Computed values

Rb3TlO3 (P21/c)
functional: r²SCAN shifted to the HSE06 gap
static refractive index n(0): 1.83
high-frequency dielectric constant: 3.35
refractive index at 589 nm: 1.92
long-wavelength Δn: 0.070
Δn(589 nm): 0.098
reciprocal dispersive power: 10

monoclinic CaK2S4Th (P2/m, monoclinic)
functional: r²SCAN+rVV10 shifted to the HSE06 gap
static refractive index n(0): 2.11
high-frequency dielectric constant: 4.44
refractive index at 589 nm: 2.20
long-wavelength Δn: 0.102
Δn(589 nm): 0.124
reciprocal dispersive power: 16

YInO3 (P63/mmc)
functional: r²SCAN shifted to the HSE06 gap
static refractive index n(0): 1.93
high-frequency dielectric constant: 3.73
refractive index at 589 nm: 1.97
long-wavelength Δn: 0.022
Δn(589 nm): 0.018
reciprocal dispersive power: 29

monoclinic Cr5LiSe8 (Cm, monoclinic)
functional: r²SCAN shifted to the HSE06 gap
static refractive index n(0): 3.24
high-frequency dielectric constant: 10.5
refractive index at 589 nm: 3.37
long-wavelength Δn: 0.182
Δn(589 nm): 0.469
threshold energy for direct absorption of 1 per micrometer: 1.21 eV

monoclinic I6Pb2Sr (C2/m, monoclinic)
functional: r²SCAN+rVV10 shifted to the HSE06 gap
static refractive index n(0): 2.25
high-frequency dielectric constant: 5.07
refractive index at 589 nm: 2.39
long-wavelength Δn: 0.047
Δn(589 nm): 0.061
reciprocal dispersive power: 12

cubic Au3NbSe4 (P-43m, cubic)
functional: r²SCAN+rVV10 shifted to the HSE06 gap
static refractive index n(0): 2.88
high-frequency dielectric constant: 8.32
refractive index at 589 nm: 3.38
threshold energy for direct absorption of 1 per micrometer: 1.84 eV
computed onset–gap separation (E_onset − E_gap): 0.51 eV
threshold energy for direct absorption of 10 per micrometer: 2.48 eV

AgCuIn2Te4 (I-42m)
functional: r²SCAN+rVV10 shifted to the HSE06 gap
static refractive index n(0): 3.19
high-frequency dielectric constant: 10.1
refractive index at 589 nm: 3.53
long-wavelength Δn: 0.119
Δn(589 nm): 0.514
threshold energy for direct absorption of 1 per micrometer: 0.77 eV

hexagonal AsBBa3O3 (P63/mmc, hexagonal)
functional: r²SCAN shifted to the HSE06 gap
static refractive index n(0): 2.21
high-frequency dielectric constant: 4.90
refractive index at 589 nm: 2.42
long-wavelength Δn: 0.002
Δn(589 nm): 0.006
threshold energy for direct absorption of 1 per micrometer: 2.62 eV

trigonal GeI2Pm2 (P-3m1, trigonal)
functional: r²SCAN+rVV10 shifted to the HSE06 gap
static refractive index n(0): 3.63
high-frequency dielectric constant: 13.2
refractive index at 589 nm: 2.34
long-wavelength Δn: 1.091
Δn(589 nm): 1.325
threshold energy for direct absorption of 1 per micrometer: 0.72 eV

orthorhombic BaFO5SeV (Pbca, orthorhombic)
functional: r²SCAN shifted to the HSE06 gap
static refractive index n(0): 1.89
high-frequency dielectric constant: 3.59
refractive index at 589 nm: 1.94
long-wavelength Δn: 0.160
Δn(589 nm): 0.183
reciprocal dispersive power: 26

KLiPuSe3 (Cmcm)
functional: r²SCAN+rVV10 shifted to the HSE06 gap
static refractive index n(0): 2.65
high-frequency dielectric constant: 7.00
refractive index at 589 nm: 2.39
long-wavelength Δn: 0.566
Δn(589 nm): 0.258
threshold energy for direct absorption of 1 per micrometer: 1.59 eV

monoclinic Fr2H5K3 (C2/m, monoclinic)
functional: r²SCAN+rVV10 shifted to the HSE06 gap
static refractive index n(0): 1.69
high-frequency dielectric constant: 2.87
refractive index at 589 nm: 1.75
long-wavelength Δn: 0.012
Δn(589 nm): 0.014
reciprocal dispersive power: 16

α-strontium germanate
functional: r²SCAN shifted to the HSE06 gap
static refractive index n(0): 1.68
high-frequency dielectric constant: 2.83
refractive index at 589 nm: 1.70
long-wavelength Δn: 0.075
Δn(589 nm): 0.079
reciprocal dispersive power: 50

hexagonal potassium antimonide
functional: r²SCAN+rVV10 shifted to the HSE06 gap
static refractive index n(0): 2.52
high-frequency dielectric constant: 6.35
refractive index at 589 nm: 3.48
long-wavelength Δn: 0.147
Δn(589 nm): 0.468
threshold energy for direct absorption of 1 per micrometer: 1.07 eV

KNaHgS2 (Cmme)
functional: r²SCAN+rVV10 shifted to the HSE06 gap
static refractive index n(0): 2.10
high-frequency dielectric constant: 4.41
refractive index at 589 nm: 2.21
long-wavelength Δn: 0.231
Δn(589 nm): 0.277
reciprocal dispersive power: 13

monoclinic Te4ThTl4 (C2/m, monoclinic)
functional: r²SCAN shifted to the HSE06 gap + SOC
static refractive index n(0): 3.36
high-frequency dielectric constant: 11.3
refractive index at 589 nm: 4.58
long-wavelength Δn: 0.051
Δn(589 nm): 0.103
threshold energy for direct absorption of 1 per micrometer: 1.37 eV

RbNd2CuS4 (Cmcm)
functional: r²SCAN shifted to the HSE06 gap
static refractive index n(0): 2.37
high-frequency dielectric constant: 5.64
refractive index at 589 nm: 2.54
long-wavelength Δn: 0.146
Δn(589 nm): 0.216
threshold energy for direct absorption of 1 per micrometer: 3.02 eV

Cs2Sc2USe6 (C2/m)
functional: r²SCAN+rVV10 shifted to the HSE06 gap
static refractive index n(0): 2.23
high-frequency dielectric constant: 4.96
refractive index at 589 nm: 2.35
long-wavelength Δn: 0.171
Δn(589 nm): 0.238
threshold energy for direct absorption of 1 per micrometer: 2.61 eV

KHoCr2O8 (P-3m1)
functional: r²SCAN shifted to the HSE06 gap
static refractive index n(0): 1.91
high-frequency dielectric constant: 3.65
refractive index at 589 nm: 1.99
long-wavelength Δn: 0.035
Δn(589 nm): 0.030
reciprocal dispersive power: 16

monoclinic Fe2O14P4Pd (P21/c, monoclinic)
functional: r²SCAN+U shifted to the HSE06 gap
static refractive index n(0): 1.74
high-frequency dielectric constant: 3.03
refractive index at 589 nm: 1.79
long-wavelength Δn: 0.039
Δn(589 nm): 0.043
reciprocal dispersive power: 21

huntite-type terbium aluminum borate
functional: r²SCAN shifted to the HSE06 gap
static refractive index n(0): 1.72
high-frequency dielectric constant: 2.95
refractive index at 589 nm: 1.73
long-wavelength Δn: 0.059
Δn(589 nm): 0.061
reciprocal dispersive power: 79

monoclinic Ag5F8Sc (C2, monoclinic)
functional: r²SCAN shifted to the HSE06 gap
static refractive index n(0): 1.73
high-frequency dielectric constant: 2.98
refractive index at 589 nm: 1.76
long-wavelength Δn: 0.064
Δn(589 nm): 0.071
reciprocal dispersive power: 27

tetragonal GaInMgTe4 (I-4, tetragonal)
functional: r²SCAN+rVV10 shifted to the HSE06 gap
static refractive index n(0): 2.80
high-frequency dielectric constant: 7.84
refractive index at 589 nm: 3.28
long-wavelength Δn: 0.023
Δn(589 nm): 0.043
threshold energy for direct absorption of 1 per micrometer: 2.18 eV

monoclinic CsRbS3Ti (C2/m, monoclinic)
functional: r²SCAN+rVV10 shifted to the HSE06 gap
static refractive index n(0): 2.02
high-frequency dielectric constant: 4.08
refractive index at 589 nm: 2.14
long-wavelength Δn: 0.194
Δn(589 nm): 0.230
threshold energy for direct absorption of 1 per micrometer: 2.65 eV